Computed values

Crystal; Case; Method; Remark; Core-level Zn 2p binding-energy shift (relative to its element's mean in the defect-free film, mean over 6 sites where that is Zn) [eV]; Core-level Zn 2p binding-energy shift (relative to its element's mean in the defect-free film, lowest of 6 sites where that is Zn) [eV]; Core-level Zn 2p binding-energy shift (relative to its element's mean in the defect-free film, highest of 6 sites where that is Zn) [eV]
a-InZnO (In:Zn = 1:2); nearest metal to an H on metal at an O vacancy holding two H (charge +2); r2SCAN ΔSCF; "not checked against measurements; a learned potential made the glass; without the cell's charged background, about 0.2 eV higher per unit of positive charge"; 0.47; 0.36; 0.68